DFT results

Crystal & System & Method & Remark & Result \\
\hline
Ru(10$\bar{1}$0) (clean surface) & reaction Hf(NMe2)4 → C8H23HfN4* + H* (by C-H scission; Hf(NMe2)4 = tetrakis(dimethylamido)hafnium) at a full inhibitor layer of (dimethylamino)trimethylsilane (bound by SiMe3(NMe2) → SiC5H14N* + ½ H2; 2.2 per nm²), less one molecule per cell,, supercell area 0.92 nm², p$_{gas}$ = 10 Pa & transition-state theory on optB88-vdW//r2SCAN+rVV10 & not checked against measurements; its electronic state is in doubt; r2SCAN+rVV10's magnetism here may be an artefact; with estimated vibrations & log10 of the reverse rate constant in s⁻¹ (250 °C) 4.7; log10 of the reaction probability per collision (250 °C) -2.1 \\
bare TiN(100) & reaction MoCl5 → MoCl4* + Cl* at a full inhibitor layer of hexanethiol (bound by HexSH → C6H13S* + ½ H2; 5.6 per nm²), less one molecule per cell,, 1.78 nm² cell, gas at 10 Pa & transition-state theory on optB88-vdW//r2SCAN+rVV10 & not checked against measurements; from a constrained structure, not a true saddle; other bonds change too; the inhibitors move aside, over an unknown barrier; the top may be a constrained point on the way into the layer; with estimated vibrations & log10 of the reverse rate constant in s⁻¹ (400 °C) -7.2 \\